## Sc2BiTe in R-3m, neutral bismuth monovacancy (V_Bi), pure-element reservoirs, 28-atom supercell
PET-OMAD-S (machine-learned potential) results
energy of formation: 3.0 eV

## NbO, slab cut parallel to the (110) plane, about 10 Å thick, with antimony in place of the outermost niobium
LDA results
E_vac − EF: 4.4 eV

## CaSnGe3O9 in C2
rigid-ion Morse (force field) results
G_Hill: 45.79 GPa
Hill-averaged Young's modulus: 117.8 GPa
highest zone-center phonon frequency of the computed cell: 994.0 cm⁻¹
mixing energy relative to CaGe4O9 and CaSn4O9 in the C2 structure: -56.52 meV per atom
ν_VRH: 0.287
vL (polycrystal): 5.815 km s⁻¹

## Au4Ag5InSn2 in P3m1, Ga substituting for Sn (site 1 of 2), 1 in 8
PBEsol results
DOS within ~0.4 eV of EF: 0.294 states/eV per atom

## AgBC4P4 in P-43m
r2SCAN results
cell volume per atom: 27 Å3/atom

## Hf2TaAu in P4/mmm, (110) face, 4.7 Å thick film
HSE06 results
DOS within ~0.2 eV of EF: 0.945 states/eV per atom

## Al2B4N5As in Cm
HSE06 results
calculated max. energy gap near EF: 0.668 eV
calculated energy of the lowest unoccupied state relative to the highest occupied state: 0.668 eV

## Sc3RhPt3 in R-3
r2SCAN+rVV10 results
DOS within ~0.4 eV of EF: 0.469 states/eV per atom

## Pt2Cu5Ge in Pbam
r2SCAN results
DOS within ~0.4 eV of EF: 0.315 states/eV per atom

## MgCo4Ga3 in R-3m
PBEsol results
remark: without LO-TO splitting
highest phonon wavenumber at q = 0 (without LO–TO splitting): 362 cm⁻¹

## La9In3C2 in P-3m1, neutral indium antisite on the lanthanum site (In_La) (14-fold site), 28 atoms/cell
PBEsol results
DOS within ~0.4 eV of EF: 0.830 states/eV per atom

## FeCoTe4 in P2/m, sheet, 1 layer
HSE06 results
E_vac − EF: 5.2 eV